Simulation summary

Compound  Case  Functional  Remark  Result
hydroxylated hexagonal La2O3(0001) with 10.0 × 10¹⁴ OH per cm²  those unreacted O-H bonds that were held in place (5 per cell) around the step O-H* + O-HfCl3* → (O)2HfCl2* + HCl (earlier: HfCl4 binds at O-H and loses Cl as HCl), computational cell 1.2 nm² in area  finite-field PBEsol  not checked against measurements; one of several forms of this termination; the product may have lower forms; each bond is taken as a local mode  summed IR stretch intensity (after the step, E ⊥ surface) 87 km/mol
bare β-Si3N4(0001)  reaction Ti(NMe2)4 → Ti(NMe2)3* + NMe2* (dissociative adsorption), simulation box cross-sectional area: 1.50 nm2  rev-vdW-DF2//r2SCAN+rVV10  r2SCAN+rVV10 missed its lab check on barriers; a lower path may exist  activation energy from the adsorbed state 0.88 eV; relative energy of the TS (separated reactants = 0) -4.54 eV